Calculated properties

## amorphous HfO2 surface bearing 6.7 OH groups per nm², tetrakis(dimethylamido)hafnium adsorbed on a full inhibitor layer of 1-octanethiol (bound by OctSH + OH* → C8H17S* + H2O; 4.2 per nm²), less one molecule per cell,, 1.19 nm² cell
r²SCAN+rVV10 results
remark: one patch of a glass that a learned potential made
shortest intermolecular H···H contact (molecule to inhibitor): 2.21 Å
height of the precursor's Hf relative to the undisturbed layer's topmost non-H atom: 0.8 Å
Bader charge of the adsorbate: 0.02 e

## amorphous SiO2 with 4.1 OH per nm², (tert-butylimido)tris(dimethylamido)tantalum adsorbed on a full inhibitor layer of (dimethylamino)trimethylsilane (bound by SiMe3(NMe2) + H* → SiC3H9* + C2H7N; 2.8 per nm²), less one molecule per cell,, 1.45 nm² cell
r²SCAN+rVV10 results
remark: one patch of a glass that a learned potential made; the slab has a lower form
shortest intermolecular H···H contact (molecule to inhibitor): 2.23 Å
height of the precursor's Ta relative to the undisturbed layer's topmost non-H atom: 1.9 Å
Bader charge of the adsorbate: 0.01 e

## bare Cu(111) slab, (benzene)(1,3-cyclohexadiene)ruthenium adsorbed on a full inhibitor layer of butanethiol (bound by BuSH → C4H9S* + ½ H2; 6.1 per nm²), 1.48 nm² cell
r²SCAN+rVV10 results
shortest intermolecular H···H contact (molecule to inhibitor): 2.26 Å
height of the precursor's Ru relative to the undisturbed layer's topmost non-H atom: 4.0 Å
Bader charge of the adsorbate: 0.01 e

## bare W(110) slab, dimethylbis(methylcyclopentadienyl)hafnium adsorbed on a full inhibitor layer of butanethiol (bound by BuSH → C4H9S* + ½ H2; 6.1 per nm²), 1.48 nm² cell
r²SCAN+rVV10 results
shortest intermolecular H···H contact (molecule to inhibitor): 2.26 Å
height of the precursor's Hf relative to the undisturbed layer's topmost non-H atom: 4.1 Å
Bader charge of the adsorbate: 0.00 e

## clean TiN(100), bis(cyclopentadienyl)nickel adsorbed on a full inhibitor layer of aniline (bound by aniline → C6H6N* + ½ H2; 4.5 per nm²), less one molecule per cell,, 1.78 nm² cell
r²SCAN+rVV10 results
shortest intermolecular H···H contact (molecule to inhibitor): 2.21 Å
height of the precursor's Ni relative to the undisturbed layer's topmost non-H atom: 2.0 Å
Bader charge of the adsorbate: 0.00 e

## bare Ru(0001) slab, tetrakis(dimethylamido)hafnium adsorbed on a full inhibitor layer of 1-hexene (bound by BuCHCH2 → C6H11* + ½ H2; 4.4 per nm²), less one molecule per cell,, 1.57 nm² cell
r²SCAN+rVV10 results
shortest intermolecular H···H contact (molecule to inhibitor): 2.13 Å
height of the precursor's Hf relative to the undisturbed layer's topmost non-H atom: -0.4 Å
Bader charge of the adsorbate: 0.00 e